DFT results

formula, space group, functional, result, lab value
Ba₃Cr₂O₈, "Cc, No. 9", r2SCAN+U, me* 26.00 m_e, -
V₃CSb, "Cmcm, No. 63", r²SCAN, V 3d electron count per atom (filled states) 4.0; band center ε_3d − EF of occupied V states -2.21 eV; C 2p electron count per atom (filled states) 3.4; band center ε_2p − EF of occupied C states -4.49 eV; Sb 5s electron count per atom (filled states) 1.5; band center ε_5s − EF of occupied Sb states -10.74 eV, -
Pb2EuAl3O8, Pn-3m, r²SCAN, B/G 2.11; longitudinal acoustic velocity 5.29 km/s; shear wave velocity 2.85 km/s; average sound speed v_avg 3.18 km/s; Debye temperature (ΘD) 382 K; glass limit of κ_lat 0.99 W/(m·K), -
RaTeO₃, "P2₁/m, No. 11", r2SCAN shifted to the HSE06 gap, principal index of refraction at λ = 589 nm with vibration direction 12° from c 1.87; index of refraction for b-polarized light (589 nm) 1.99; refractive index n at 28° from [100] (λ = 589 nm) 2.01, -
ZrRu₂, "Fd3̄m, No. 227", r²SCAN, computed band-gap energy 0.00 eV, "ZrRu2 (C14, P63/mmc): band gap 0 eV (a metal, no gap)"
ScNi₄Ga, "Cmmm, No. 65", r²SCAN, DOS at the Fermi level 0.54 per eV per atom, -
Ra₂MoF₈, "C2/m, No. 12", r2SCAN+U, volume per atom 19.6 Å^3/atom, -
La₂AgPdO₆, "P1̄, No. 2", r2SCAN shifted to the HSE06 gap, long-wavelength refractive index 2.86; ε_inf 8.18; RI at 589 nm 3.34; optical birefringence (λ → ∞) 0.324; birefringence at 589 nm 1.016; absorption threshold for vertical transitions at α = 1 μm⁻¹ 1.40 eV, -
Y₂Mg₃Pd₂, "C2/m, No. 12", r²SCAN, volume per atom 21.8 Å^3/atom, -
Lu₈CoIn₃, "P6₃mc, No. 186", r²SCAN, average QTAIM atomic volume of Lu 19.0 Å3; average QTAIM atomic volume of Co 30.9 Å3; average QTAIM atomic volume of In 38.8 Å3, -
C11H16NO5P, P21, r2SCAN+rVV10 shifted to the HSE06 gap, long-wavelength refractive index 1.65; ε_inf 2.72; RI at 589 nm 1.67; optical birefringence (λ → ∞) 0.091; birefringence at 589 nm 0.100; Abbe number 36, -
Co₂PdPt₈, "C2/m, No. 12", r²SCAN, DOS at the Fermi level 0.94 per eV per atom, -